First-principles data

Calculations on anti-Ruddlesden–Popper Ca₄As₂O with r²SCANh yield a static dielectric constant ε0 of 22.2. Calculations on rhombohedral Y₂SCl₂ (space group R3̄m, no. 166) with anisotropic Eliashberg theory in PBEsol yield an anisotropic Eliashberg Tc of 1.6 K. Calculations on Ca4Bi2O9 (space group P-3c1) with Boltzmann equation in r²SCAN yield a Wigner coherence term as a fraction of the total lattice thermal conductivity at 300 K (r2SCAN, Boltzmann transport) of 6.70 %, a ratio of maximum to minimum directional lattice thermal conductivity at 300 K from the Boltzmann transport equation with the r2SCAN functional of 1.15, a 300 K lattice thermal conductivity (LTC) in the lowest-κ direction from r2SCAN Boltzmann transport calculations of 5.36 W m-1 K-1, a mean relative phonon linewidth at 300 K (BTE, r2SCAN) of 1.81 %, a r2SCAN BTE lattice thermal conductivity at 300 K, averaged over x, y and z of 5.90 W m-1 K-1 and a r2SCAN orientationally averaged lattice thermal conductivity κ_lat for 20 nm grains at 300 K of 1.99 W m-1 K-1. With Boltzmann equation in r²SCAN, with Hg's mass set to 112.4, we obtain for tetragonal copper mercury aluminum telluride (CuHg₂AlTe₄) (space group I4̄, no. 82) (temperature: 300, mass of: Hg, mass: 112.4) a r2SCAN Boltzmann-transport lattice thermal conductivity κ_lat at 300 K, averaged over x, y and z, with the mass of one element artificially changed of 1.62 W m-1 K-1, a largest principal value of the r2SCAN BTE lattice thermal conductivity tensor at 300 K with the mass of one element artificially altered of 1.75 W m-1 K-1, a lattice thermal conductivity along the least conductive direction at 300 K (BTE, r2SCAN, one element's atomic mass modified) of 1.56 W m-1 K-1, a ratio of κph along the most conductive direction to that along the least conductive at 300 K with one element assigned a different mass (Boltzmann transport, r²SCAN meta-GGA) of 1.12, a mean phonon thermal conductivity of the isotopically pure crystal at 300 K from the Boltzmann transport equation in r2SCAN, with the mass of one element altered of 1.62 W m-1 K-1 and a mean fractional linewidth ⟨Γ/ω⟩ at T = 300 K from the phonon BTE (r2SCAN, one element assigned a different mass) of 3.57 %. With r²SCAN+rVV10, we obtain for orthorhombic BiZn₂O₂(PO₄) (space group Pnma, no. 62) a mean atomic volume of 12.1 A^3/atom. Calculations on hexagonal platinum gallium antimonide (Pt₂GaSb) (space group P6̄m2, no. 187) with r²SCAN+rVV10, for the best-conducting or the mean polarisation (remark: above a zero of ε1 at 3.52 eV that is too damped to count) yield a lowest plasmon energy for the electric field along the most conductive direction or averaged over directions of 15.71 eV. With DFT-r2SCAN, we obtain for trigonal Ba₄TiSn₃Si₁₂O₃₆ (space group P312, no. 149) a Λ at κ_cum/κL = 0.5 (r2SCAN phonon BTE, 300 K) of 20.3 nm and a four-phonon scattering rate of heat-carrying phonons normalized to their total rate at 300 K (Boltzmann equation, r2SCAN functional) of 9.1 %. With derived from AMSET without the carriers' screening of phonons (r²SCAN's bands fitted to HSE06's, with spin-orbit coupling), and from the phonons' Boltzmann equation (r²SCAN+rVV10), we obtain for Sr2Bi2Te5 (space group P-3m1) an n-type zT_max at 600 K with κ_lat extrapolated from 300 K of 0.113. With DFT-r2SCAN, we obtain for tetragonal CuGa₂AsS₂ (space group I4̄m2, no. 119) a static dielectric constant ε0 of 12.1. Calculations on the (103) surface of Ni4BeZn3 (space group P4/mmm) (no spin) with DFT-r2SCAN yield a workfunction of 4.74 eV. With r²SCAN with spin-orbit coupling, by independent particles and with the shift to HSE06's gap, at long wavelengths, we obtain for chalcopyrite CdSiAs₂ (space group I4̄2d, no. 122) (gap: HSE06, wavelength: 589, thickness: 500) a long-wavelength refractive index (IPA + SOC) of 3.27 and an independent-particle birefringence in the long-wavelength limit including SOC of 0.028. Calculations on trigonal BiGaTeO₆ (space group P312, no. 149) with DFT-r2SCAN yield a net magnetic moment μ of 0.00 μB per atom. Calculations on TiGe2O6 (space group C2/c) with Boltzmann equation in r²SCAN yield a Wigner coherence term as a fraction of the total lattice thermal conductivity at 300 K (r2SCAN, Boltzmann transport) of 13.75 %, a ratio of maximum to minimum directional lattice thermal conductivity at 300 K from the Boltzmann transport equation with the r2SCAN functional of 1.96, a 300 K lattice thermal conductivity (LTC) in the lowest-κ direction from r2SCAN Boltzmann transport calculations of 2.48 W m-1 K-1, a mean relative phonon linewidth at 300 K (BTE, r2SCAN) of 2.74 % and an average lattice thermal conductivity at 300 K (r2SCAN) of 3.36 W m-1 K-1. Calculations on trigonal yttrium aluminum chloride (YAl₃Cl₁₂) (space group P3₁12, no. 151) with r²SCAN+rVV10 yield a net magnetic moment μ of 0.00 μB per atom. With r²SCAN with the coupling to phonons, we obtain for hexagonal indium titanium nitride (InTi₃N₂) (space group P6₃/mmc, no. 194) a linear specific heat coefficient at the r2SCAN level of 13.22 mJ/(mol K²). Calculations on the (112) surface of MgPt5P (space group P4/mmm) with DFT-r2SCAN yield a workfunction of 5.13 eV. Calculations on orthorhombic GeS₂ (space group Fdd2, no. 43) with HSE06+D3 yield a ΔEf of -0.39 eV atom⁻¹. Experimentally, GeS2 (phase not stated) has a formation enthalpy of -125.4 kJ/mol (298 K). Calculations on the monoclinic intermetallic RhPd₃Bi₈ (100) surface (space group P2/m, no. 10) with r²SCAN+rVV10 yield a surface energy per unit area of 0.85 J/m^2. Calculations on orthorhombic strontium calcium germanide (SrCaGe) (space group Pnma, no. 62) with DFT-HSE06 yield a computed VBM–CBM gap of 0.86 eV. Calculations on the (111) surface of Ti3MnB4 (space group Pmmm) with DFT-r2SCAN yield a workfunction of 4.32 eV. Calculations on rhombohedral platinum gallium boride (Pt₃GaB) (space group R32, no. 155) with DFT-r2SCAN yield a computed VBM–CBM gap of 0.00 eV. With DFT-r2SCAN, we obtain for Sr2AgTaO6 (space group P21/m) a ΔEf of -2.49 eV atom⁻¹. With Boltzmann equation in r²SCAN, with Ga's mass set to 46.4, we obtain for orthorhombic CdGaON (space group Pmn2₁, no. 31) (temperature: 300, mass of: Ga, mass: 46.4) a relative coherence contribution to the lattice thermal conductivity at 300 K (BTE, r2SCAN, one element's mass changed) of 0.50 %, a Γ_4ph/Γ_total of heat-carrying phonons at 300 K (r2SCAN, BTE, mass of one element changed) of 9.2 %, a mean free path Λ50 at which the normalized cumulative κ_lat reaches 0.5 (r²SCAN BTE, one element's mass modified, T = 300 K) of 55.7 nm, a κph,a (300 K, r2SCAN BTE, modified mass for one atomic species) of 28.10 W m-1 K-1, a κl,b (300 K, BTE, r2SCAN, mass substitution on one element) of 15.60 W m-1 K-1 and a κph ∥ c (300 K, phonon BTE, DFT-r2SCAN, modified mass for one element) of 19.98 W m-1 K-1. With DFT-HSE06, we obtain for PbBeGeO4 (space group P63) a computed Eg^dir of 5.20 eV. With r²SCAN+rVV10, we obtain for LiNbO3-type MgSnO₃ a ΔEf of -2.38 eV atom⁻¹. With r²SCAN with the gap of HSE06, with independent particles, we obtain for Ti3SnO8 (space group P2) a largest principal refractive index in the long-wavelength limit of 2.33 and a single-oscillator energy E0 of 7.1 eV. With DFT-r2SCAN, we obtain for rhombohedral intermetallic Lu₂Y (space group R3̄m, no. 166) a shear modulus of elasticity of 30 GPa and a modulus of elasticity in tension of 73 GPa. With derived from AMSET without the carriers' screening of phonons (r²SCAN's bands fitted to HSE06's, with spin-orbit coupling), and from the phonons' Boltzmann equation (r²SCAN), we obtain for sulvanite-type Cu3TaS4 (space group P-43m) a p-type zT_max at 600 K with κ_lat extrapolated from 300 K of 0.597. Calculations on La3RhPd (space group P21/c) with DFT-r2SCAN yield a ΔEf of -0.68 eV atom⁻¹. With DFT-r2SCAN, we obtain for orthorhombic intermetallic Ti₄V₃Mn₅ (space group Amm2, no. 38) a net magnetic moment μ of 0.34 μB per atom. With PBE0, of the electrons alone, at long wavelengths, we obtain for monoclinic Y₂O₃ (space group C2/m, no. 12) a double refraction of 0.036 and a n of 1.953. When it is measured, the refractive index is 1.97 (B, at 589 nm). Calculations on NaRh2O4 (space group Pnma) with Meep, on r²SCAN yield an extinction ratio of the wire grid at 248 nm of 32.5 dB and a transmission of the wire grid at 248 nm of 45 %.